Si: the Si(001) surface with 2 Br and 2 Si added, structure 8ee491 by r2SCAN meta-GGA => energy from the start -2.52 eV
20 µm, 4×10¹⁵ cm⁻³ doped 3C-BN drift region by DFT (PBEsol) => energy above the binaries 0.0 meV per atom
ErNiSb2 (P4/nmm), (001) surface by learned potential, on a structure that it relaxed and DFT didn't => adsorption energy of H by a learned potential, which relaxed the structure 0.26 eV, adsorption energy of CH3 by a learned potential, which relaxed the structure 0.61 eV, adsorption energy of H less that of CH3 by a learned potential, which relaxed the structure -0.35 eV
Cs2EuBr4 (I4/mmm) by r²SCAN+rVV10 (remark: the magnetic order is undecided) => magnetic moment 1.00 μB per atom
PbSbF9 (R-3) by HSE06 hybrid DFT => computed least direct gap 3.60 eV
4H-AlN drift region 3.3 µm thick with a doping level of 7 × 10¹⁵ cm⁻³ by DFT (PBEsol) => energy above the binaries 12.0 meV per atom
Ba3Tb8CdPd4O20 (P4/n) by r2SCAN meta-GGA (remark: 4f moments left out) => magnetic moment 0.00 μB per atom
TmCuTe2 (P3m1) by r²SCAN+rVV10 => energy of the cheapest swap of two unlike atoms 2.38 eV
ZrPtAu (Cmcm) by r2SCAN meta-GGA => magnetic moment 0.00 μB per atom
CaAlGeH (R-3m), (10-17) surface by r²SCAN+rVV10 => surface energy 0.77 J/m²
Cu–0.15% Zr with a grain size of 150 nm and Σ5(310) grain boundaries by PBE activation and segregation energies in a Korhonen-type stress, solute and void model => log10 of the lifetime in hours 6.40
CaCd2Sb2 (P-3m1) by r²SCAN+rVV10 => density 5.94 g/cm³, energy above competing phases -56 meV/atom, cohesive energy 2.67 eV/atom
NaTiSb (I4/mmm) by a learned potential, on a structure that the potential relaxed and DFT didn't => volume by a learned potential, on a structure that it relaxed and DFT didn't 23.67 Å³ per atom, formation energy by a learned potential, on a structure that it relaxed and DFT didn't -0.408 eV per atom, energy above rivals by a learned potential, on a structure that it relaxed and DFT didn't 143 meV per atom
SrZnF4 (Cmc21) by r²SCAN, with faces that PET-OMat relaxed and DFT didn't => formation energy of a 5 nm particle, from slabs that a learned potential alone relaxed -3.351 eV per atom
Rh4Pt2AuBe3 (P4mm) by DFT (PBEsol) => volume 12.3 Å³ per atom
Cd4SiSe6 (Cc) by r²SCAN+rVV10 => magnetic moment 0.00 μB per atom